Simulation summary

Q: What does DD-PBE0 on HSE06 geometries give for a Ba–Nb defect pair (Ba_{Hf}–Nb_{Hf}) in monoclinic HfO2 in P21/c (charge -2, spin 1/2, about C1 symmetry, nucleus: Hf with 7 O at 2.05 to 2.25 Å, 3.49 Å from the atom with the most spin) (remark: hardly checked against measurements for such a metal; the isotropic part lacks core polarization)?
A: The Hf-177 isotropic HFCC is 7.36 MHz and the axial part (A∥ − A_iso)/2 of the ¹⁷⁷Hf hyperfine tensor is 0.30 MHz.